WSSe in P-3m1, sheet, 3 layers | DFT (PBEsol) | hole mass (harmonic mean over directions) 0.652 m_e
Li3PSe4 in I-42m | PBE+D3(BJ) | hole mass (harmonic mean over directions) 0.882 m_e
In2Cs2Br3F3 in R3m | DFT (LDA) | hole mass (harmonic mean over directions) 1.253 m_e
SnBiSbTe4 in R3m | r²SCAN+rVV10 | hole mass (harmonic mean over directions) 0.068 m_e
Al3NP2 in Pm | DFT (r2SCAN) (remark: doubtful) | hole mass (harmonic mean over directions) 0.417 m_e
In4GaB3Al2Sb10 in C2 | DFT (r2SCAN) (remark: doubtful: the gap is so narrow that the bands may be inverted) | hole mass (harmonic mean over directions) 0.074 m_e
GaInCdSe4 in I-4 | DFT (PBE) | hole mass (harmonic mean over directions) 0.300 m_e | shear modulus (Hill average) 16.54 GPa | Young's modulus (Hill average) 41.46 GPa | elastic constant C11 41.36 GPa | elastic constant C12 21.67 GPa | elastic constant C13 21.01 GPa
ordered SrCaSn0.5Ge0.5 in Pmn2_1 | DFT (PBEsol) | hole mass (harmonic mean over directions) 0.356 m_e | energy of mixing from SrCaSn and SrCaGe in the Pnma structure 8.076 meV/atom
BiSbSe2Te in R3m | PBEsol+D3 | hole mass (harmonic mean over directions) 0.112 m_e
ordered Sn0.5Si1.5GeN4 in Pm | DFT (PBEsol) (remark: doubtful) | hole mass (harmonic mean over directions) 2.005 m_e
In3Se2S in Cm, atomically thin sheet, 2 layers | PBEsol+D3 | hole mass (harmonic mean over directions) 5.411 m_e
InAlCdTe4 in I-4 | DFT (LDA) | hole mass (harmonic mean over directions) 0.252 m_e
ordered In0.5Ga0.5Se in P6_3mc, atomically thin sheet, 2 layers | optB88-vdW (remark: doubtful) | hole mass (harmonic mean over directions) 1.893 m_e
ZnAlGaSe4 in I-4 | DFT (PBEsol) | hole mass (harmonic mean over directions) 0.334 m_e | shear modulus (Hill average) 25.80 GPa | Young's modulus (Hill average) 64.34 GPa | elastic constant C11 61.68 GPa | elastic constant C12 29.33 GPa | elastic constant C13 33.21 GPa
Ag6LiInS4 in I222 | DFT (PBE) | hole mass (harmonic mean over directions) 1.091 m_e
wurtz-stannite SnCdLi2S4 | DFT (r2SCAN) | hole mass (harmonic mean over directions) 0.689 m_e